1. clean monoclinic HfO₂(-111) slab, N atom (bonded to 2 C and Zr, and to Hf of the surface; one of 2 alike) of intact adsorbed Zr(NMe2)4, coverage 0.76 per nm²: HSE06 ΔSCF on r²SCAN+rVV10 geometries (remark: not checked against measurements) N 1s binding energy shift with respect to N bound to 2 C and one Zr in gas-phase TDMAZr 0.01 eV